HSE06 gives RuPb2 (#140) a calculated bandgap of 0.0 eV.

r2SCAN+D4 gives neutral interstitial sodium (Na(i)) in double perovskite Cs2NaSbCl6 (30-atom cell) a calculated widest band gap in the vicinity of the Fermi level of 1.898 eV and a calculated energy gap between occupied and unoccupied states of 1.173 eV.